Calculated properties

Crystal & Space group & System & Theory & Result \\
\hline
Ca$_2$BiSbO$_6$ & #12 & at the lattice parameters of Ba$_2$BiSbO$_6$ & PBEsol & lowest optical phonon at the zone centre (negative if imaginary) 43.37 cm⁻¹; mean electronic relative permittivity 5.339; long-wavelength refractive index (mean over directions) 2.311 \\
V3Ge & Pm-3n & on the lattice of V3Sn & PET-OMat-S (machine-learned potential) & lowest optical phonon at the zone centre (negative if imaginary) 105.0 cm⁻¹ \\
Sr$_3$GeH$_2$ & #63 & - & PBEsol & lowest optical phonon at the zone centre (negative if imaginary) 41.27 cm⁻¹ \\
ordered In$_{0.5}$Al$_{0.5}$Te & #140 & - & SevenNet-l3i5 (machine-learned potential) & lowest optical phonon at the zone centre (negative if imaginary) 17.18 cm⁻¹ \\